Computed values

At the GGA-PBE level, wurtzite cadmium selenide (P63mc) (+2% [0001] uniaxial strain, lateral dimensions fixed) shows an elastic strain energy of 2.601 meV atom⁻¹ and a σ_uniaxial (tensile > 0) of 1.431 GPa.
At the DFT-LDA level, orthorhombic GeS (Pnma) (+2% biaxial strain in the (100) plane) shows an elastic strain energy of 5.430 meV atom⁻¹ and an average in-plane stress (σxx + σyy)/2 (tensile > 0) of 2.169 GPa.
According to SevenNet-0 (machine-learned potential), AgCuAl2 (P-6m2) (+3% (10-10) biaxial strain, out-of-plane dimension fixed) has an elastic strain energy of 18.32 meV atom⁻¹ and an average in-plane stress (σxx + σyy)/2 (tensile > 0) of 5.768 GPa.
At the GGA-PBEsol level, GeSi7 (R3m) (under uniaxial strain of -3% in the [0001] direction) shows an elastic strain energy of 10.12 meV atom⁻¹ and a σ_uniaxial (tensile > 0) of -5.270 GPa.
At the optB88-vdW level, Zn2SnGeO6 (R3) (under biaxial strain of +1.2% in the (0001) plane) shows an elastic strain energy of 3.562 meV atom⁻¹ and an average in-plane stress (σxx + σyy)/2 (tensile > 0) of 4.091 GPa.
According to GGA-PBEsol, a sheet of WMoTe4 (biaxially strained in plane by +1.2%) has an elastic strain energy of 3.955 meV atom⁻¹ and a mean in-plane 2D stress (positive = tensile) of 1.508 N/m.
According to rSCAN, cubic barium titanate (under biaxial strain of -1.2% in the (111) plane) has an elastic strain energy of 5.247 meV atom⁻¹ and an average in-plane stress (σxx + σyy)/2 (tensile > 0) of -5.174 GPa.
At the PET-OMAD-S (machine-learned potential) level, Cu8SbAs3 (Amm2) (+1% (010) biaxial strain, out-of-plane dimension fixed) shows an elastic strain energy of 2.308 meV atom⁻¹ and an average in-plane stress (σxx + σyy)/2 (tensile > 0) of 2.502 GPa.
According to MACE-MPA-0 (machine-learned potential), rock-salt AgCl (Fm-3m) (+3% shear strain between [001] and [110]) has an elastic strain energy of 0.374 meV atom⁻¹ and a shear stress of 0.180 GPa.
At the GFN1-xTB (tight binding) level, Ga5P2As3 (Cm) (+3% uniaxial strain along [100]) shows an elastic strain energy of 6.326 meV atom⁻¹ and a σ_uniaxial (tensile > 0) of 2.861 GPa.
According to PET-OMAD-S (machine-learned potential), Ba2PbTiO6 (Pmm2) (under uniaxial strain of -3.6% in the [100] direction) has an elastic strain energy of 9.789 meV atom⁻¹ and a σ_uniaxial (tensile > 0) of -5.145 GPa.
According to RPBE+D3(BJ), AlB3Sb4 (P-43m) (+6.75% shear, axes [001] and [110]) (remark: doubtful: it includes the strain energy of another functional's geometry) has an elastic strain energy of 16.35 meV atom⁻¹.
According to SevenNet-l3i5 (machine-learned potential), Hf2PdH2 (I4/mmm) (under biaxial strain of +1.5% in the (001) plane) has an elastic strain energy of 1.149 meV atom⁻¹ and an average in-plane stress (σxx + σyy)/2 (tensile > 0) of 0.948 GPa.
According to GGA-PBEsol, Mg5Cd3S8 (P222) (under uniaxial strain of -1% in the [100] direction) has an elastic strain energy of 0.214 meV atom⁻¹ and a σ_uniaxial (tensile > 0) of -0.258 GPa.
At the DFT-LDA level, elpasolite CLYC (Fm-3m) (under uniaxial strain of -1.6% in the [001] direction) shows an elastic strain energy of 0.920 meV atom⁻¹ and a σ_uniaxial (tensile > 0) of -0.695 GPa.
According to r²SCAN, ZnCd3O4 (P-43m) (+0.75% uniaxial strain along [001]) has an elastic strain energy of 0.060 meV atom⁻¹ and a σ_uniaxial (tensile > 0) of 0.184 GPa.
According to PET-OMAD-S (machine-learned potential), In2Al3P2As3 (Cm) (under uniaxial strain of +0.8% in the [001] direction) has an elastic strain energy of 0.470 meV atom⁻¹ and a σ_uniaxial (tensile > 0) of 0.821 GPa.
At the GGA-PBEsol level, cubic perovskite CsCaF3 (Pm-3m) (+2% biaxial strain in the (001) plane, other dimensions held) shows an elastic strain energy of 5.324 meV atom⁻¹ and an average in-plane stress (σxx + σyy)/2 (tensile > 0) of 2.369 GPa.
According to PET-OMat-S (machine-learned potential), GeSi13 (R3m) (under biaxial strain of +1.2% in the (0001) plane) has an elastic strain energy of 3.737 meV atom⁻¹ and an average in-plane stress (σxx + σyy)/2 (tensile > 0) of 2.394 GPa.
According to PET-OMAD-S (machine-learned potential), palmierite-type Ba3Nb2O8 (R-3m) (+5.4% shear, axes [0001] and [1-100]) has an elastic strain energy of 3.058 meV atom⁻¹ and a shear stress of 1.099 GPa.
According to DFT-LDA, In3GaSbAs3 (R3m) (+1% biaxial strain in the (0001) plane, other dimensions held) has an elastic strain energy of 2.402 meV atom⁻¹ and an average in-plane stress (σxx + σyy)/2 (tensile > 0) of 1.358 GPa.
According to vdW-DF-C09, BaPbSn2O6 (Amm2) (+1.6% biaxial strain in the (001) plane, other dimensions held) has an elastic strain energy of 7.078 meV atom⁻¹ and an average in-plane stress (σxx + σyy)/2 (tensile > 0) of 4.733 GPa.
According to PET-OMat-S (machine-learned potential), Co4HfZrSi4 (Cmmm) (under biaxial strain of +1.5% in the (001) plane) has an elastic strain energy of 6.669 meV atom⁻¹ and an average in-plane stress (σxx + σyy)/2 (tensile > 0) of 5.170 GPa.
At the GGA-PBEsol level, Ba2PbSnO6 (P4/mmm) (+1.5% [100] uniaxial strain, lateral dimensions fixed) shows an elastic strain energy of 2.188 meV atom⁻¹ and a σ_uniaxial (tensile > 0) of 3.306 GPa.
At the GGA-PBEsol level, a sheet of Hf2TiSnS8 (biaxially strained in plane by +1.6%) shows an elastic strain energy of 4.938 meV atom⁻¹ and a mean in-plane 2D stress (positive = tensile) of 1.400 N/m.
According to MEAM (force field), 21R-silicon carbide (R3m) (under uniaxial strain of +1% in the [0001] direction) has an elastic strain energy of 1.485 meV atom⁻¹ and a σ_uniaxial (tensile > 0) of 4.576 GPa.
According to PET-OMat-S (machine-learned potential), V3Pb (P63/mmc) (+0.5% biaxial strain in the (0001) plane) has an elastic strain energy of 0.470 meV atom⁻¹ and an average in-plane stress (σxx + σyy)/2 (tensile > 0) of 0.893 GPa.
According to GGA-PBEsol, Fe2S3 (R-3c) (-3% uniaxial strain along [0001]) has an elastic strain energy of 6.147 meV atom⁻¹ and a σ_uniaxial (tensile > 0) of -5.042 GPa.
According to DFT-LDA, moschelite (mercurous iodide) (I4/mmm) (under uniaxial strain of -0.75% in the [100] direction) has an elastic strain energy of 0.024 meV atom⁻¹ and a σ_uniaxial (tensile > 0) of -0.046 GPa.
According to rigid-ion Morse (force field), 2H-copper aluminum oxide (under biaxial strain of -1.2% in the (0001) plane) has an elastic strain energy of 3.561 meV atom⁻¹ and an average in-plane stress (σxx + σyy)/2 (tensile > 0) of -4.949 GPa.
According to PET-OMat-S (machine-learned potential), Ti3HfCN3 (R3m) (+2% (0001) biaxial strain, out-of-plane dimension fixed) has an elastic strain energy of 15.33 meV atom⁻¹ and an average in-plane stress (σxx + σyy)/2 (tensile > 0) of 11.44 GPa.
According to PET-OMAD-S (machine-learned potential), Ga5As2Sb3 (R3m) (under uniaxial strain of -1.5% in the [0001] direction) has an elastic strain energy of 1.701 meV atom⁻¹ and a σ_uniaxial (tensile > 0) of -1.406 GPa.